Computed values

Cu2FeGaS4 (space group I-4) | hybrid DFT (HSE06) | calculated least direct gap: 1.57 eV
petedunnite (CaZnSi2O6) (space group C2/c) | DFT (r2SCAN) | electronic permittivity: 3.07
TlHClF (space group Ima2, #46) | DFT (r2SCAN) | electronic permittivity: 3.21 | lowest optical vibration at Γ: 27 cm⁻¹ | highest vibration at Γ, with the longitudinal shift: 2941 cm⁻¹ | mean frequency of the polar vibrations: 65 cm⁻¹
Hg3Ru (space group Pm-3m, #221) | DFT (r2SCAN) | formation energy: 0.4 eV/atom
HfNiS2 (space group P6_3mc, #186), temperature: 600, doping: 21 | a relaxation time of 10 fs in r2SCAN with spin-orbit coupling | peak power factor with electrons at 600 K for 10 fs: 65.0 μW/(cm K²) | peak power factor with holes at 600 K for 10 fs: 11.5 μW/(cm K²)
LuAg2ScO4 (space group P2/m) | r2SCAN, of the electrons alone, at long wavelengths | refractive index: 2.266 | birefringence: 0.077
Au3Li (space group Pm-3m, #221) | DFT-PBEsol | formation energy: -0.4 eV/atom
LaTeF (space group P6_3/mmc, #194) | r2SCAN+rVV10 with independent particles and HSE06's gap | electronic permittivity by independent particles: 6.94 | spread of the onset of absorption between polarisations: 0.48 eV | limiting solar efficiency of a film 500 nm thick: 25.8 % | absorption coefficient at 589 nm: 2.18 per μm
TlTbLi2 (space group Fm-3m, #225), temperature: 300, doping: 20 | a constant relaxation time in r2SCAN | Seebeck coefficient with 10²⁰ electrons per cm³ at 300 K from the bands alone: -19 μV/K | Seebeck coefficient with 10²⁰ holes per cm³ at 300 K from the bands alone: -17 μV/K
Cs2GeBrCl3 (space group Aem2, #39) | DFT (r2SCAN) | net magnetic moment: 0.0 μB/atom
LaTcN2 (space group P4/mmm) | DFT-PBE | net magnetic moment: 0.0 μB/atom
AgKF4 (space group I4/mcm, #140) | G₀W₀@r2SCAN (with r2SCAN's spin-orbit coupling added) | calculated least direct gap by G0W0 with spin-orbit coupling: 5.85 eV | calculated excess of the least direct gap over the band gap by G0W0 with spin-orbit coupling: 0.12 eV
Pb3KSbTe5 (space group C2/m, #12) | r2SCAN+rVV10 | formation energy: -0.5 eV/atom
BeBaS2 (space group I-42d, #122) | DFT (r2SCAN) | net magnetic moment: 0.0 μB/atom
Na2MgGeO4 (space group Pc) | DFT (r2SCAN) | net magnetic moment: 0.0 μB/atom
Zn3HgS4 (space group I-42m, #121) | hybrid DFT (HSE06) | calculated least direct gap: 2.38 eV | calculated band gap with spin-orbit coupling: 2.36 eV